LaAlS₂ [P2₁/m] by DFT-r2SCAN -> volume 21.7 Å³/atom